formula & symmetry & case & theory & result \\
\hline
Na3RuF7 & Cm & on the lattice of Ag3RuF7 & PBEsol & mean NN distance 1.979 Å; average first-shell bond length around the Na site 2.527 Å \\
Ba6Re2N6O & R-3, rhombohedral & - & HSE06 & net magnetic moment μ 0.00 μB/atom \\